Calculations on a V(S)^{0} center in a sheet of Al2SeS (36 atoms per supercell, pure elements as reference) with PET-OMat-S+D3(BJ) (machine-learned potential) yield a ΔEf of 3.87 eV. With rVV10, we obtain for an In(Cu) center in CuSnO2 in #99 (1-in-8 replacement) a ΔE_sub of -1.70 eV.